Simulation summary

According to DFT-LDA, a sheet of AgBSe2 (P-1) (2 layers) has a CBM depth below vacuum of 4.34 eV.
At the r2SCAN+D4 level, the neutral Cd vacancy (site 4 of 4) in Hg3Cd4Se2Te5 (No. 1) (28-atom host supercell, chemical potentials taken from the elemental phases) shows an E_form of 2.59 eV.
At the PBEsol+DMFT level, Cu2Co2YMg (No. 44) shows a theoretical E_gap of 0.00 eV.
According to r²SCAN, a Co-on-Ta substitution in wolframite-type TaInO4 (1 of 4 replaced) has a total spin moment ms of the cell of 2 μB and a largest on-site spin moment of 1.060 μB.
At the PET-OMat-S (machine-learned potential) level, a Ru-on-Ti substitution in anatase TiO2 (1 of 10 replaced) shows an energy of substitution of 7.23 eV.
According to r²SCAN, the neutral B vacancy in PbBa2B6O12 (No. 148) (42-atom host supercell, chemical potentials taken from the elemental phases) has an E_form of 9.07 eV.
According to r²SCAN, Bi substituting for Mo in Mo2GaC MAX phase (P63/mmc) (1 in 16) has a N(E) within ~0.4 eV of EF of 0.572 states/eV per atom.
At the r²SCAN level, an As-on-P substitution in Pd4Sr2PSb3 (No. 115) (1 of 4 replaced) shows an energy of substitution of -0.32 eV.
At the GGA-PBEsol level, AlNiLaMg (No. 36) (remark: without LO-TO splitting) shows a highest-frequency Γ mode without LO–TO splitting of 285 1/cm.
At the GGA-PBEsol level, Cd4AsSe2I (No. 82) shows a hole effective mass (harmonic mean over directions) of 0.132 m₀.
At the HSE level, a Sn-on-Co substitution in delafossite CoPdO2 (1 of 7 replaced) shows a N(E) within ~0.4 eV of EF of 0.144 states/eV per atom.
According to r²SCAN, a neutral Ga vacancy in MoCoGa (I4mm) (27-atom cell) has a N(E) within ~0.4 eV of EF of 0.658 states/eV per atom, a spin polarization P close to the Fermi level of -8.09 % and a largest on-site spin moment of 1.146 μB.
At the HSE level, a neutral Mn vacancy in CsMnF4 (P4/n) (24-atom cell) shows a mean radial shift ⟨Δr⟩ of the defect's first neighbours (negative if inward) of 0.466 angstrom and a maximum atomic displacement in the host lattice of 0.501 angstrom.
At the rev-vdW-DF2 level, the (11-20) surface of LaPd2Ga (R-3m) (8.8 Å film) (remark: doubtful: it includes the strain energy of another functional's geometry) shows a surface energy per unit area of 1.27 J m⁻².
According to HSE12s, the (10-10) Al2Co3Mo3 surface (No. 155) (8.0-Å-thick slab) has an electron work function of 4.27 eV.
According to rMS-RPBEl, a neutral Ga antisite on the Al site (8-fold site) in Al2GaAu3 (No. 11) (24-atom host supercell, chemical potentials taken from the elemental phases) (remark: doubtful: it includes the strain energy of another functional's geometry) has an E_form of 0.44 eV.